Computed values

F in a subsurface interstitial site below the N-terminated (101̄1) face of TaN in the ε phase, least strongly bound atom of the F adlayer (4.8 nm⁻², 4 per cell), lowest-energy site at a depth of up to 2.15 Å, other adatoms remaining on the surface / RPBE on rescaled rev-vdW-DF2 geometries (remark: the same calculation in rev-vdW-DF2 missed its lab check on pure metals; metastable, as a structure with a displaced host atom lies lower) / E − E(F on surface): 4.05 eV
interstitial F in the subsurface of Si-terminated tetragonal MoSi₂(112), least strongly bound atom of the F adlayer (9.7 nm⁻², 8 per cell), lowest-energy site at a depth of up to 2.15 Å, other adatoms remaining on the surface / RPBE on rescaled rev-vdW-DF2 geometries (remark: the same calculation in rev-vdW-DF2 missed its lab check on pure metals) / E − E(F on surface): 5.52 eV